{"formula": "orthorhombic HfZrO4 (HZO)", "sg": "Cmmm", "case": "(100) surface plane, film 6.8 angstroms in thickness", "xc": "PBEsol", "electron affinity [eV]": 3.46}
{"formula": "monoclinic SnGe2N4(010) surface", "sg": "P21/m", "case": "film 8.1 angstroms in thickness", "xc": "PBE+D3", "electron affinity [eV]": 5.71}
{"formula": "monoclinic As2Se3 (arsenic triselenide)", "sg": "C2/m", "case": "free-standing 2D crystal, 1L", "xc": "LDA", "electron affinity [eV]": 4.40}
{"formula": "SiGe", "sg": "Pmma", "case": "(001) surface, 22.4 Å film, hydrogen-capped", "xc": "vdW-DF2", "electron affinity [eV]": 4.21}
{"formula": "hexagonal MgZnSe2(10-10) surface", "sg": "P63mc", "case": "film 3.6 angstroms in thickness", "xc": "LDA", "electron affinity [eV]": 3.32}
{"formula": "InSb (indium antimonide)", "case": "(110)-oriented film, thickness ≈ 12 Å, As substituted for the outermost Sb", "xc": "PBEsol", "electron affinity [eV]": 4.20}
{"formula": "orthorhombic MgGeN2", "sg": "Pna21", "case": "(010) surface, 10.0 Å film", "xc": "PBEsol", "electron affinity [eV]": 3.35}
{"formula": "rhombohedral Cd3Zn2S3Se2(11-20) surface", "sg": "R3m", "case": "film 6.1 angstroms in thickness", "xc": "SCAN", "electron affinity [eV]": 3.84}
{"formula": "trigonal Cd2SeTe(11-20) surface", "sg": "P3m1", "case": "film 11.3 angstroms in thickness", "xc": "HSEsol", "electron affinity [eV]": 4.12}
{"formula": "GaS", "sg": "R-3m", "case": "sheet, 2 layers", "xc": "HSE06", "electron affinity [eV]": 3.55}
{"formula": "monoclinic WMoS3Se", "sg": "Cm", "case": "free-standing 2D crystal, 2L", "xc": "LDA", "remark": "doubtful", "electron affinity [eV]": 4.80}
{"formula": "w-aluminum nitride(10-10) surface", "case": "film 5.4 angstroms in thickness", "xc": "LAK", "electron affinity [eV]": 2.94, "experiment": "AlN (P63mc): electron affinity 1.9 eV"}